Calculated properties

At the r2SCAN level, CoCu3Al4 (#229) shows a spin polarisation of the current, negative for the minority spin of 0.00 %, a lowest plasma frequency of any direction of 5.81 eV, a highest plasma frequency of any direction of 5.81 eV, a resistivity times mean free path of 11.6 10⁻¹⁶ Ω m², a resistivity times mean free path, along the best axis of 11.6 10⁻¹⁶ Ω m² and a resistivity times mean free path, along the worst axis of 11.6 10⁻¹⁶ Ω m².

According to RPA on RPBE's orbitals, for r2SCAN+rVV10's lowest face, Y3GaC (#221) has a surface energy by the RPA of 1.33 J/m².

According to r2SCAN, Mn3Al2Ge (#65) has a shear modulus of 78 GPa and a Young's modulus of 187 GPa.

According to r2SCAN+rVV10, Na6LiBa2 (#12) (remark: the magnetic order is undecided) has a largest atomic moment of 0.08 μB, a magnetisation of 0.02 T, a size of the spin polarisation at Fermi level of 5 % and a lead of parallel spins over the best other order of 3 meV per magnetic atom.